Simulation summary

Compound	Space group	Case	Theory	Remark	Result	experiment
Hf2NbTe6	C2/m, no. 12	freestanding sheet, layer number N = 1	rVV10	-	density of states within about 0.2 eV of the Fermi level 0.552 states/eV per atom	-
Ag4Hg2Ge2TeS3Se4	P1, no. 1	-	PBEsol	-	mean distance from Te to its 4 nearest neighbours 2.694 Å	-
La2InGa	P4/mmm, no. 123	-	PET-OMat-S (machine-learned potential)	-	volume 29 Å³/atom	-
Hf2Ni2Sn(101) slab	P4_2/mnm, no. 136	9.7 Å thick layer	PBEsol	-	density of states within about 0.2 eV of the Fermi level 0.662 states/eV per atom	-
tetragonal BaO2(100) slab	-	3.8 Å thick layer	HSE12	-	theoretical band gap 4.1 eV	-
Pd2Cu	I4/mmm	-	MEAM (force field)	-	volume 13 Å³/atom	-
MnAl2Ge	-	(001)-oriented film, film thickness ~8 Å, plane indexed on the ordered lattice	PBEsol+SOC	-	density of states within about 0.2 eV of the Fermi level 0.475 states/eV per atom; largest spin moment on one atom 0.295 μB; largest orbital moment on one atom, in size 0.002 μB	-
Ru2NiCu(110) slab	P4/mmm, no. 123	9.0 Å thick layer	vdW-DF3-opt2	-	density of states within about 0.2 eV of the Fermi level 1.418 states/eV per atom	-
Ag4Cl2IBr	I-4, no. 82	-	HSE12s	-	mean electron effective mass 0.30 m_e	-
K4AuCuAs2	C2/m	Hg substituting for Au, 1 in 4	PBEsol	doubtful	net spin moment of the cell 0.500 μB; largest spin moment on one atom 0.039 μB	-
orthorhombic CaGe2O5	-	gold-for-calcium substitution (AuCa), 1-in-4 replacement	HSE06	-	theoretical widest gap near the Fermi level 2.295 eV; theoretical gap between filled and empty levels 2.295 eV; net spin moment of the cell 1 μB; largest spin moment on one atom 0.582 μB	-
pseudo-hollandite TlCr5S8	-	neutral missing sulfur atom (VS) (site 2 of 4), vs. pure elements, 28 atoms/cell	r2SCAN+rVV10	not the ground state; doubtful: it includes the strain energy of another functional's geometry	formation energy 3.9 eV	-
MnSe	Amm2	-	HSE06	-	theoretical widest gap near the Fermi level 2.434 eV; theoretical gap between filled and empty levels 2.434 eV; largest spin moment on one atom 4.535 μB	MnSe (NaCl type, Fm-3m): band gap = 2.5 eV
HfGe5N8	R-3m, no. 166	neutral missing nitrogen atom (VN) (next to 3 Ge and 1 Hf), vs. pure elements, 28 atoms/cell	r2SCAN	doubtful	formation energy 1.7 eV	-
Mg6AuBi2	P-62m, no. 189	neutral gold on the bismuth site (AuBi), simulation box of 27 atoms	mBEEF	-	density of states within about 0.4 eV of the Fermi level 0.321 states/eV per atom	-
RbKZrCl6	I-4	-	SCAN+rVV10	-	theoretical band gap 4.1 eV	-
B2 NiMn	-	arsenic-for-nickel substitution (AsNi), 1-in-16 replacement	PBEsol	-	lattice constant a 2.872 Å; mean distance from the doped site to its 8 nearest neighbours 2.509 Å; change in volume per atom 0.349 %	-
CsKZn2As2(11-20) slab	P-3m1, no. 164	10.5 Å thick layer	LDA	-	theoretical smallest direct gap 0.736 eV	-
TaFeB(10-10) slab	P-62m, no. 189	5.1 Å thick layer	PBEsol+SOC	-	density of states within about 0.2 eV of the Fermi level 0.791 states/eV per atom; largest spin moment on one atom 1.279 μB; largest orbital moment on one atom, in size 0.058 μB	-
BaO	-	(10-10)-oriented film, around 8 Å in thickness	PBEsol+SOC	-	ionization energy 2.8 eV	-
Pb3Sn3SSe5	P3m1	-	r2SCAN	-	lattice constant a 4.280 Å; lattice constant c 21.23 Å	-
PbAt2	R-3m, no. 166	freestanding sheet, layer number N = 1	rVV10	-	cleavage energy 0.3 J/m2	-
TaWReS6	Cm	-	SevenNet-0+D3(BJ) (machine-learned potential)	-	volume 17 Å³/atom	-
Ti4CoGe3(101) slab	I4/mcm, no. 140	4.4 Å thick layer	HSE06	-	density of states within about 0.2 eV of the Fermi level 0.437 states/eV per atom	-
Au3GaAl2	P2_1/m, no. 11	neutral missing gold atom (VAu) (next to 3 Al, 3 Au and 3 Ga), vs. pure elements, 24 atoms/cell	rMS-RPBEl	doubtful: it includes the strain energy of another functional's geometry	formation energy 1.3 eV	-
Sc2Co3Al	-	(10-10)-oriented film, ~9 Å thick, indexed on the ordered crystal's axes, outermost Co replaced by Fe	PBEsol	-	work function 3.4 eV	-
Nb6RuAu	Pm-3	neutral Au-on-Ru antisite, 32-atom cell	r2SCAN	-	density of states within about 0.4 eV of the Fermi level 0.864 states/eV per atom	-
TiV2Ir	F-43m	Hf substituting for V (next to 4 Ti and 4 V), 1 in 16	r2SCAN	-	substitution energy 1.0 eV	-
VMo(101) slab	P4/nmm, no. 129	10.9 Å thick layer	MS-B86bl	-	density of states within about 0.2 eV of the Fermi level 0.896 states/eV per atom	-
Co5Ni4CuAg2	Cm, no. 8	-	PBEsol	-	net magnetic moment 0.9 μB/atom	-
δ1-MoN	-	lanthanum-for-molybdenum substitution (LaMo), 25% La doping	HSE06	-	density of states within about 0.4 eV of the Fermi level 0.249 states/eV per atom	-
Sc2Co2Zn(100) slab	Immm, no. 71	7.9 Å thick layer	rev-vdW-DF2	-	density of states within about 0.2 eV of the Fermi level 0.825 states/eV per atom	-